Calculated properties

rhombohedral Ru3 Sb2 Ti2 (space group R3m) | DFT (r2SCAN) | bulk/shear modulus ratio 2.08 | longitudinal sound velocity 5.91 km s⁻¹ | shear-wave speed c_s 3.20 km s⁻¹ | average speed of sound 3.57 km s⁻¹ | T_D 415 K | minimum lattice thermal conductivity 1.0 W m⁻¹ K⁻¹
monoclinic Ca3 Ir3 La2 O14 (space group C2/m) | DFT (r2SCAN) | Ir–O nearest-neighbor distance 1.90 Å | Ca–O nearest-neighbor distance 2.22 Å | La–O nearest-neighbor distance 2.31 Å